Calculated properties

Q: What does ωB97M-V//ωB97X-D3(BJ) give for the gas-phase dissociative electron attachment e⁻ + InBr3(PMe3) → InBr3⁻ + PMe3 (remark: not checked against measurements)?
A: The 0 K thermochemical threshold energy is -1.00 eV.

Q: What does B2GP-PLYP-D3(BJ)//ωB97X-D3(BJ) give for the gas-phase DI process e⁻ + Pt(CO)2(NH3) → 2e⁻ + Pt(CO)(NH3)⁺ + CO (remark: not checked against measurements)?
A: The 0 K thermochemical threshold energy is 8.73 eV.

Task: estimate the PBE0-D3(BJ)//ωB97X-D3(BJ) result for the gas-phase dissociative ionization e⁻ + Al(MeCp)Me → Al(MeCp) + CH3⁺ + 2 e⁻ (remark: not checked against measurements).
Answer: 0 K thermochemical threshold energy 11.12 eV

Q: What does r2SCAN-D4//ωB97X-D3(BJ) give for the gas-phase dissociative ionization e⁻ + dmbd → CH3C(CH2)CCH2⁺ + CH3 + 2 e⁻ (parent molecule: 2,3-dimethyl-1,3-butadiene)?
A: The 0 K thermochemical threshold energy is 10.84 eV.

Task: estimate the B2GP-PLYP-D3(BJ)//ωB97X-D3(BJ) result for the gas-phase dissociative electron attachment e⁻ + SiH(NMe2) → SiH + NMe2⁻ (remark: not checked against measurements).
Answer: 0 K thermochemical threshold energy 3.61 eV

Task: estimate the r2SCAN-D4//ωB97X-D3(BJ) result for the Ru(CO)4⁻ + H2O channel of dissociative attachment to Ru(CO)4(OH2) in the gas phase (remark: not checked against measurements).
Answer: 0 K thermochemical threshold energy -1.75 eV

Q: What does r2SCAN-D4//ωB97X-D3(BJ) give for the gas-phase dissociative ionization e⁻ + GeMeI2 → GeI2 + CH3⁺ + 2 e⁻ (remark: not checked against measurements)?
A: The 0 K thermochemical threshold energy is 11.53 eV.

Q: What does PBE0-D3(BJ)//ωB97X-D3(BJ) give for the gas-phase dissociative ionization e⁻ + BClI → BCl⁺ + I + 2 e⁻ (remark: not checked against measurements)?
A: The 0 K thermochemical threshold energy is 11.94 eV.

Task: estimate the PBE0-D3(BJ)//ωB97X-D3(BJ) result for the gas-phase dissociative ionization e⁻ + CF3OCF=CF2 → CF3O + C2F3⁺ + 2 e⁻ (parent molecule: perfluoro(methyl vinyl ether)) (remark: a ground state's spin is unsure).
Answer: 0 K thermochemical threshold energy 14.45 eV

Q: What does ωB97M-V//ωB97X-D3(BJ) give for electron attachment to an isolated AlCl2(OH) molecule with dissociation into neutral AlCl2 and the OH⁻ anion (remark: not checked against measurements)?
A: The 0 K thermochemical threshold energy is 3.75 eV.

Task: estimate the ωB97M-V//ωB97X-D3(BJ) result for the gas-phase dissociative ionization e⁻ + SiF4(PMe3) → SiF3(PMe3) + F⁺ + 2 e⁻ (remark: not checked against measurements).
Answer: 0 K thermochemical threshold energy 24.03 eV

Q: What does ωB97M-V//ωB97X-D3(BJ) give for the gas-phase dissociative ionization e⁻ + ZnCl(NEtMe) → ZnCl⁺ + NEtMe + 2 e⁻ (remark: not checked against measurements)?
A: The 0 K thermochemical threshold energy is 11.75 eV.

Task: estimate the PBE0-D3(BJ)//ωB97X-D3(BJ) result for the gas-phase dissociative ionization e⁻ + SiPhCl3 → SiPhCl2⁺ + Cl + 2 e⁻ (remark: not checked against measurements).
Answer: 0 K thermochemical threshold energy 11.46 eV

Q: What does PBE0-D3(BJ)//ωB97X-D3(BJ) give for the gas-phase dissociative electron attachment e⁻ + GePhCl3 → GeCl3 + Ph⁻ (remark: not checked against measurements)?
A: The 0 K thermochemical threshold energy is 2.69 eV.

Q: What does r2SCAN-D4//ωB97X-D3(BJ) give for the gas-phase dissociative electron attachment e⁻ + AlH2(tBu) → AlH2 + tBu⁻ (remark: not checked against measurements)?
A: The 0 K thermochemical threshold energy is 2.77 eV.

Q: What does B2GP-PLYP-D3(BJ)//ωB97X-D3(BJ) give for the reaction CF2Br(g) + e⁻ → CF2⁺(g) + Br⁻(g) + e⁻ (remark: not checked against measurements)?
A: The 0 K thermochemical threshold energy is 9.45 eV.